DFT-HSE06 gives Zn_Al in ordered Ga0.25Al0.75P (space group P-43m, #215) (ordered alloy) a distance from the Zn atom to its nearest neighbour, P (charge -1) of 2.37 Å and a displacement of the Zn atom from the lattice site (charge -1) of 0.00 Å.